| compound | space group | theory | E_f [eV atom⁻¹] |
|---|---|---|---|
| Ir3Zn | I4/mmm | r²SCAN | -0.08 |
| RbTl2PuCl8 | P2/m | r2SCAN+rVV10 | -1.68 |
| C16H16CuN2S4 | P21/c | r2SCAN+rVV10 | -0.01 |
| Sr2Ga | C2/m | r²SCAN | -0.29 |
| Hf4Ti2In3 | C2/m | r²SCAN | -0.19 |
| Li2GdTmF8 | I-4 | r²SCAN | -4.05 |
| Ca4Ge5Si2 | P2/m | r²SCAN | -0.50 |
| Cr3RuRh4 | I4/mmm | r²SCAN | -0.12 |
| Na3Li3Fe2(CO3)2(PO4)2 | P1 | r2SCAN+U | -2.18 |
| CeAuSb | P63/mmc | r2SCAN+rVV10 | -1.01 |
| FeIr2 | P-3m1 | r²SCAN | -0.05 |
| NbCoNi | Cmcm | r²SCAN | -0.12 |
| CaPtZn4 | F-43m | r²SCAN | -0.46 |
| RbTl(SO4)2 | R32 | r²SCAN | -1.50 |
| Sr2Au5Ga3 | Ibam | r²SCAN | -0.62 |
| Ba4As2O | Cmce | r2SCAN+rVV10 | -1.81 |
| PbGeO3 | R-3 | r²SCAN | -1.65 |
| ScAgGa2 | Pnma | r²SCAN | -0.46 |
| BaSr6Ir | C2/c | r²SCAN | -0.13 |
| Ra2Sr2Sb2O | I4/mmm | r2SCAN+rVV10 | -1.81 |
| NaGeO(AsO4) | C2/c | r²SCAN | -1.71 |
| Gd2Ir2Be | Immm | r²SCAN | -0.75 |
| RbLiMoCl6 | C2 | r2SCAN+U+rVV10 | -1.57 |
| Zr3IrN | Cmcm | r²SCAN | -1.27 |